NaAu3ZrTe4 (sodium gold zirconium telluride) in P-42m, -3.6% biaxial strain parallel to (100) by r2SCAN+SOC => volume 29.4 Å³/atom